DFT results

Crystal & Space group & System & Theory & Result \\
\hline
CeNbO4 & I41/a & (001) surface, 5.6 Å film & HSE06 & magnetization M 0.17 Bohr magnetons per atom \\
tetragonal Ti2CoPd & P4/mmm, tetragonal & - & r2SCAN & length of lattice vector a 2.905 Å; c-axis length 6.844 Å \\
tetragonal ScTiRh & P4/nmm, tetragonal & point defect Ir_Rh, 1 in 8 & HISS & density of states N(E) averaged over approximately EF ± 0.4 eV 0.428 states/eV per atom \\
tetragonal CsAgCl3 & I4/mmm, tetragonal & point defect Ba_Cs, 1 in 6 & MACE-MPA-0 (machine-learned potential) & energy of substitution -2.80 eV \\